According to PBEsol, SnGeO4 in Cmmm (+4.5% uniaxial strain along [100], other dimensions held) has a frequency of the lowest Γ-point optical mode (negative values denote imaginary frequencies) of 139.7 cm^-1.